First-principles data

amorphous In-Ga-Zn-O (In:Ga:Zn = 5:1:6), O atom (bonded to 2 In and 2 Zn; 2.95 Å from the defect) at interstitial H (charge -1; as H on metal; nearest metals Zn at 1.7 Å, Zn at 1.8 Å, Zn at 2.9 Å, Zn at 2.9 Å and In at 3.1 Å) / HSE06 on r²SCAN geometries (remark: such values missed their lab check; a learned potential made the glass; usually not the lowest form at this charge; the sign means little, as η is near 1) / nuclear quadrupole coupling constant C_Q of ¹⁷O -2.68 MHz
a Ga dangling bond (backed by two As and one O) near the interface of Al2O3 on cation-terminated In0.5Ga0.5As(001), 0.5 Å into the In0.5Ga0.5As from interface 2, the lower cation-terminated (001) face of In0.5Ga0.5As against Al2O3, total charge -1, reaction: Ga-H + H in a bond of the channel → bare Ga + H2 / DFT (r2SCAN) (remark: one path at one site in one model; the bonds that change differ from those named; not checked against measurements) / activation barrier in the forward direction 0.70 eV / E_TS − E_FS 0.59 eV / energy of the final state relative to the initial state 0.10 eV
amorphous InGaZnO4, O atom (neighbours Ga at 2.02 Å (which has 5 O), In at 2.08 Å (5 O), In at 2.10 Å (5 O), Zn at 2.40 Å (5 O); 2.55 Å from the defect) at an O vacancy with one H 2.2 Å away (charge -1; as H on metal; the missing O was bonded to 1 In, 1 Ga and 1 Zn; the metals nearest to the vacant site are In at 1.6 Å, Ga at 1.7 Å, Zn at 2.5 Å, Zn at 2.7 Å and Ga at 3.7 Å) / DFT (r2SCAN) (remark: not checked against measurements; a learned potential made the glass; metals trap two of the electrons, and in HSE06 such forms are almost never as stable as charge +1; without the cell's charged background, about 0.2 eV higher per unit of positive charge; with the core hole its sign may differ) / initial-state chemical shift of the O 1s binding energy from its mean in the defect-free film -0.24 eV / O 1s BE shift (initial state only, same atom, defective minus pristine) -1.04 eV
niobium subnitride [P3̄1m], Nb-site Mg / optB86b-vdW on r²SCAN geometries (remark: not checked against measurements) / defect formation energy of dissolved Mg, chemical potentials fixed by bulk Mg and bulk Nb 1.21 eV
amorphous In-Ga-Zn-O (In:Ga:Zn = 3:1:1), O atom (bonded to 3 In at 2.03 to 2.11 Å), melt-quench model no. 8, without defects / DFT (r2SCAN) (remark: such values missed their lab check; a learned potential made the glass) / nuclear quadrupole coupling constant C_Q of ¹⁷O 5.24 MHz / EFG asymmetry parameter η 0.22
amorphous In-Ga-Zn oxide (In:Ga:Zn = 2:1:1), O atom (bonded to 1 In, 2 Ga and 1 Zn; 3.82 Å from the defect) at an O vacancy holding one H (charge -1; as H on metal; the missing O was bonded to 1 In and 2 Ga; nearest metals Ga at 1.9 Å, Ga at 2.0 Å, In at 2.3 Å, In at 3.0 Å and Zn at 3.5 Å) / DFT (r2SCAN) (remark: such values missed their lab check; a learned potential made the glass; it may ionize in a larger cell; metals trap two of the electrons, and in HSE06 such forms are almost never as stable as charge +1) / nuclear quadrupole coupling constant C_Q of ¹⁷O -2.60 MHz / EFG asymmetry parameter η 0.59
surface reaction Al(CH₃CH(CH₂)CH₃)(C5H4C2H5)(ad) → Al(C5H4C2H5)(ad) + CH₃CH(CH₂)CH₃(ad) on Al/Ir-terminated IrAl (110) / harmonic transition-state theory on RPBE//rev-vdW-DF2 (remark: an adsorbate's ring lies on the surface, and has nearly left its metal; a much lower path may exist) / base-10 logarithm of the forward reaction rate constant in s⁻¹ at 200 °C -0.9 / base-10 logarithm of the forward reaction rate constant in s⁻¹ at 300 °C 1.7 / base-10 logarithm of the forward reaction rate constant in s⁻¹ at 400 °C 3.6
magnesium monoxide, Mg-site Ti, charge 0, spin 1, about C2h symmetry, nucleus: O with 5 Mg at 2.03 to 2.10 Å and 1 Ti at 2.19 Å, 2.19 Å from the atom with the most spin, mean of 2 alike / DD-PBE0 on HSE06 geometries / ¹⁷O isotropic hyperfine coupling constant 0.97 MHz / anisotropic part b of the ¹⁷O hyperfine interaction (A∥ = a_iso + 2b) 1.56 MHz / ¹⁷O quadrupole coupling constant -0.17 MHz / Voronoi atomic spin population ρ 0.052 electrons
magnesium aluminium oxide spinel, Fe interstitial / r²SCAN with HSE06 band edges (remark: a lower state may be missing; less sure for a partly filled d or f shell; an unsure finite-size correction; the host's gap may be too narrow) / (+3/+2) defect level above the top of the valence band 2.18 eV / (+3/+2) defect level below the bottom of the conduction band 5.00 eV
cation-codoped polar orthorhombic ZrO₂ containing Sc (6.25% of cation sites) and Mo (3.12% of cation sites), cell relaxed to zero stress, single Zr₂₉Sc₂MoO₆₄ SQS, all units switched together via the tetragonal structure / DFT (PBEsol) (remark: the same calculation in r2SCAN+rVV10 missed its lab check; real films switch at far lower fields) / theoretical intrinsic coercivity from the steepest slope of the polarization-reversal path, forward 8.8 MV/cm / intrinsic coercive field for backward switching, from the steepest slope of the energy path 9.0 MV/cm
(101)-oriented alpha-cristobalite SiO₂ with 4.9 Q3 Si-OH surface sites per nm², gain peak (mostly the symmetric C-H stretch of CH3 bonded to N) in the infrared difference spectrum (after less before, reacting groups only, field normal to the surface, 20 cm-1 line width) of the step Hf-O-H* + Hf(NMe2)4 → Hf-O-Hf(NMe2)3* + HNMe2 (earlier: HfCl4 binds at O-H and loses Cl as HCl, then H2O replaces the grafted group's Cl with OH, releasing HCl (three times)), in-plane cell area of 1.6 nm² / r²SCAN+rVV10 (remark: such values missed their lab check in r2SCAN+rVV10; the product may have lower forms) / harmonic vibrational wavenumber ν̃ 2936 cm^-1
hydroxylated c-In₂O₃(111) (bixbyite) with 3.4 bridging OH per nm², etch step *In + *OH + HF(g) + NH3(g) → *In-F + H2O(g) + NH3(g) (HF turning OH into H2O, with NH3 as the proton's relay), simulation cell of 1.78 nm² / rev-vdW-DF2//r²SCAN+rVV10 (remark: not checked against measurements; a better way to the gas may need less; a higher saddle may lie on the way; includes a rearrangement after desorption; the barrier may be largely the molecule's release from another site; the saddle covers only a later part of the step) / max(E_later − E_earlier) over all pairs of states on the reaction pathway, desorption included 1.91 eV
monoclinic gallium sesquioxide, Ga-site K, charge +1, spin 3/2, on the Ga site with 4 O at a mean 1.84 Å, about C1 symmetry, nucleus: Ga with 6 O at 1.93 to 2.09 Å, 1.98 Å from the atom with the most spin / PBEsol on HSE06 geometries (remark: a lower, rearranged state exists) / e²qQ/h for ⁶⁹Ga 12.8 MHz / Voronoi atomic spin population ρ -0.006 electrons
InN (P63mc) with O on 1.39% of the N sites (4.5×10²⁰ cm⁻³), periodic array of neutral dopants, at the undoped r2SCAN lattice, no spin-orbit coupling / TASK on r²SCAN geometries (remark: the same calculation in HSE06 missed its lab check) / electron optical mass parallel to c for the rigid-band host at equal carrier concentration 0.288 m_0 / optical effective mass normal to c of the undoped host at the same electron density in the rigid-band approximation 0.318 m_0
Ru₂Al₃ [I4/mmm], P bound to the Ru vacancy, 4 Ru and 5 Al neighbouring P, after migration of one Al from its own sublattice to that of Ru / DFT (r2SCAN) / q_Bader(P) -0.76 e / QTAIM atomic basin volume of P 15.6 Å^3
corundum (aluminum(III) oxide), complex of O-site F and O-site C, charge-state-specific ground-state geometry / hybrid DFT (HSE06) (remark: the spin is unsure; not checked against measurements) / relaxation volume in charge state +1 with the Fermi level at the valence band maximum 7.0 Å^3 / V_rel (q = +1, E_F = CBM) 15.2 Å^3
interstitial Ga near a-SiO₂ on a-InGaZnO₄, model 2, 7.0 Å into the amorphous InGaZnO4 from interface 2, bonded to 4 O at charge +3 / DFT (r2SCAN) (remark: one site in one model; shallow levels aren't counted; includes a wider rearrangement of the stack; the defect moves or rebonds away from this site) / equilibrium charge state over the entire bandgap of amorphous InGaZnO₄ 3 e
SiHI₂OCH₃ + CH₃OH → SiI₂(OCH₃)₂ + H₂ (gas-phase protonolysis) / r²SCAN-D4//ωB97X-D3(BJ) (remark: the same calculation in ωB97M-V missed its lab check on activation energies) / activation enthalpy ΔH‡ at 298 K for the singlet pathway from isolated reactants 91.6 kJ/mol
adlayer of acac on Al/Cu-terminated η2-CuAl(001) (axes b < c < a), 1.48 nm² cell, acac: acetylacetonate / rev-vdW-DF2 / electron work function at a surface coverage of 2.7 nm⁻² 2.65 eV / mean net charge per adsorbate from Bader analysis, coverage 2.7 per nm² -1.12 e / electron work function at a surface coverage of 3.4 nm⁻² 2.55 eV / mean net charge per adsorbate from Bader analysis, coverage 3.4 per nm² -1.15 e / electron work function at a surface coverage of 4.1 nm⁻² 2.49 eV / mean net charge per adsorbate from Bader analysis, coverage 4.1 per nm² -1.16 e
a-Si₂N₂O with 1.7 NH₂/nm², 3.4 OH/nm² and 3.4 NH/nm², O atom (in CO; bonded to C; accepting an H bond from N) of reacted CO (turned into CH2NO (with NH2 from the slab, on Si)), coverage = 0.85/nm2 / r²SCAN ΔSCF on r²SCAN+rVV10 geometries (remark: its lab check passed, but had no case like this; one small patch, and a learned potential made the glass; the surface is metastable, as it has a lower form; other products may be lower) / E_B(O 1s) (adsorbate-free surface E_vac = 0, calibrated to one experimental line) 536.20 eV / O 1s CLS relative to the substrate component -0.15 eV / initial-state O 1s chemical shift referenced to the substrate signal -0.53 eV / final-state component of the O 1s CLS (referenced to the substrate line) 0.38 eV
β-trisilicon tetranitride, complex of a vacant N site and Si-site Hf, defect charge +3, at the N position coordinated by 3 silicon atoms at 1.73 Å / DFT (r2SCAN) (remark: such values missed their lab check) / N 1s binding energy shift relative to defect-free bulk in the initial-state approximation (single atom 2.3 Å from the defect centre) 1.12 eV / average change in nitrogen 1s binding energy from its perfect-crystal value for 2 atoms 2.4 Å from the defect center (initial-state approximation) 1.12 eV / mean N 1s BE shift vs. defect-free bulk in the initial-state approximation (2 atoms 2.7 Å from the defect centre, lower-valued of 2 groups at this distance) 2.10 eV / initial-state chemical shift of the nitrogen 1s binding energy, referenced to the perfect lattice, for the atom with the higher value of 2 distinct kinds lying 2.7 Å from the centre of the defect 2.74 eV / average change in nitrogen 1s binding energy from its perfect-crystal value for 2 atoms 3.2 Å from the defect center (initial-state approximation) 1.90 eV / average change in nitrogen 1s binding energy from its perfect-crystal value for 2 atoms 3.4 Å from the defect center (initial-state approximation) 1.90 eV
reaction NiCp(NO)* → Ni(Cp)* + NO* on Ni/Si-terminated NiSi(111) precovered with 5.2 Cl per nm², in-plane cell area 1.16 nm² / RPBE//rev-vdW-DF2 (remark: the layer rearranges into a higher form than its reference, and a lower one may exist; the search may have missed a lower arrangement of the layer) / transition-state energy referenced to the vapour-phase reactant 0.99 eV / coverage-induced shift of the transition-state energy from its clean-surface value, both relative to the gas phase 2.00 eV
amorphous gallium-zinc oxide (1:1 Ga:Zn), Ga atom (with a share of the trapped electrons; neighbours O at 1.88, 1.91 and 2.00 Å; nearest metal Zn at 2.38 Å; 1.34 Å from the defect) at an O vacancy with one H 4.0 Å away (charge -1; as H on metal; the missing O was bonded to 2 Ga and 2 Zn; the metals nearest to the vacant site are Ga at 1.3 Å, Zn at 1.8 Å, Zn at 2.1 Å, Zn at 3.2 Å and Zn at 3.4 Å) / HSE06 on r²SCAN geometries (remark: such values missed their lab check; a learned potential made the glass; metals trap two of the electrons) / NQCC C_Q for Ga-71 -27.6 MHz / EFG asymmetry parameter η 0.52
substitution equilibrium [Ge(OH)₆]²⁻ + C₇H₆O₃ ⇄ [Ge(C₇H₄O₃)(OH)₄]²⁻ + 2 H₂O in aqueous medium, ligand, in any protonation state: salicylate / DLPNO-CCSD(T)/CBS//B3LYP-D4 plus ωB97M-V/SMD solvation with no outer waters (remark: not checked against measurements, and ωB97M-V/SMD's mean absolute error on binding constants is 9.3 log units) / log10 equilibrium constant (25 °C) 14.9